DFT results

## MgV2S4 (Fd-3m), spins up-up-down-down
LDA results
magnetic moment: 0.00 μB/atom

## HfZrIr$_{2}$Co$_{2}$In$_{2}$ (P$\bar{4}$m2)
PBEsol results
magnetic moment: 0.25 μB/atom